Computed values

Formula & Space group & Case & Method & Electron work function [eV] & experiment \\
\hline
ZrFe6P4 & P-6m2 & (10-10) surface, ending in half a plane of Fe over 2 P & r²SCAN & 4.0 & - \\
Sc$_5$TaC$_4$ & C2/m & (20-1) face, outermost layer Sc, subsurface Sc and 2 C & r²SCAN & 3.5 & - \\
m-tantalum trisulfide & - & (100) face, outermost layer S, subsurface S, Ta, 2 S and S & r2SCAN+rVV10 & 6.0 & - \\
LaRhIn & P-62m & (0001) face, outermost layer Rh$_2$In$_3$, subsurface La$_3$Rh & r²SCAN & 4.0 & - \\
Cu$_3$AsSe$_2$S$_2$ & Fmm2 & (010) face, outermost layer CuAsS$_2$, subsurface Cu$_2$Se$_2$ & r²SCAN & 5.5 & - \\
Ca$_2$MgPt$_2$ & Immm & (101) face, outermost layer Ca, subsurface 2 Pt & r²SCAN & 2.4 & - \\
Mo2Cu3Ga8 & I-43d & (110) surface, ending in Ga over CuGa2 & r²SCAN & 4.4 & - \\
C15 YIr$_2$ & Fd-3m & (100) face, outermost layer 2 Ir, subsurface Y & r²SCAN & 4.6 & - \\
BaPdAuIn$_2$ & P4/nmm & (001) face, outermost layer half a plane of Ba, subsurface Au & r²SCAN & 1.9 & - \\
Sr$_2$InAl$_3$ & Cm & (001) face, outermost layer Sr, subsurface In & r²SCAN & 2.9 & - \\
Ca$_2$Pt$_2$Al & C2/c & (001) face, outermost layer half a plane of Al, subsurface Ca & r²SCAN & 3.1 & - \\
Zr$_4$NiN$_2$ & Cmcm & (130) face, outermost layer Ni, subsurface Zr & r²SCAN & 3.6 & - \\
Sr$_6$Nb$_7$O$_{21}$ & R-3 & (10-11) face, outermost layer NbO$_2$, subsurface SrO, NbO$_2$, SrO, NbO$_2$ and SrO & r²SCAN & 3.5 & - \\
tantalum hemicarbide & Pnnm & (010) face, outermost layer Ta, subsurface C & r²SCAN & 3.7 & - \\
Sm3TlC & Pm-3m & (111) surface, ending in Sm3Tl over C & r²SCAN & 3.5 & - \\
Sc4RhPt2Zn & R-3m & (10-11) surface, ending in half a plane of Zn over Sc & r²SCAN & 3.4 & - \\
Y$_4$Fe$_3$B$_6$ & C2/m & (001) face, outermost layer Fe, subsurface 2 Y & r²SCAN & 3.4 & - \\
Hf$_4$C$_3$N & R-3m & (10-11) face, outermost layer Hf, subsurface C, Hf, C, Hf and C & r²SCAN & 4.3 & - \\
Mg$_3$Ag$_4$ & I4/mmm & (001) face, outermost layer Ag, subsurface Mg & r²SCAN & 4.2 & - \\
57R-silicon carbide & R3m & (10-11) face, outermost layer SiC, subsurface SiC, SiC and Si$_2$C$_2$ & r²SCAN & 4.8 & SiC (hexagonal (listed as wurtzite), P63mc): work function = 4.4 eV \\
YIrGe$_2$ & Immm & (100) face, outermost layer YIrGe$_2$, subsurface YIrGe$_2$ & r²SCAN & 4.3 & - \\
LaRhSn$_2$ & Cmcm & (010) face, outermost layer Sn, subsurface La & r²SCAN & 4.5 & - \\
MnPd7 & Cmmm & (110) surface, ending in half a plane of Pd over Pd, Pd, Pd and Mn & r²SCAN & 4.8 & - \\
L21 Pd$_2$MnAl & - & (111) face, outermost layer half a plane of Pd, subsurface Mn & r²SCAN & 4.1 & - \\
Cu$_2$MgSnTe$_4$ & I-4 & (110) face, outermost layer Te, subsurface CuMg & r2SCAN+rVV10 & 5.3 & - \\
TbOsGa3 & Pm-3m & (100) surface, ending in Tb2OsGa over 4 Ga & r²SCAN & 3.4 & - \\
GdV2Al20 & Fd-3m & (111) surface, ending in 3 Al over 3 Al and 6 Al & r²SCAN & 4.5 & - \\
Zr$_3$Au$_2$Al & Fd-3m & (110) face, outermost layer Zr$_2$Au$_2$Al, subsurface Au & r²SCAN & 3.9 & - \\
ThCr2Si2-type PuCo$_2$Si$_2$ & - & (001) face, outermost layer Pu, subsurface Si & r²SCAN & 2.6 & - \\
Sc$_6$S$_5$ & C2/m & (10-1) face, outermost layer Sc$_6$S$_5$, subsurface Sc$_6$S$_5$ & r²SCAN & 2.8 & - \\
Ti$_4$TaN$_4$ & I4/m & (110) face, outermost layer Ta, subsurface TiN & r²SCAN & 3.5 & - \\
Y$_3$Cu$_2$ & Cmmm & (001) face, outermost layer half a plane of Y, subsurface YCu$_2$ & r²SCAN & 3.0 & - \\